Simulation summary

monoclinic Al4SbPAs2 (space group Pm) by r2SCAN (remark: doubtful: it includes the strain energy of another functional's geometry) -> energy of mixing ΔE_mix (reference states: Al2PAs and Al2SbAs, both in space group Pmn21) 20.58 meV atom⁻¹